Computed values

compound & space group & method & resistivity–mean free path product along the worst axis [×10⁻¹⁶ Ω m²] \\
\hline
MgPt$_5$Zn$_4$ & P4/mmm & r2SCAN & 13.6 \\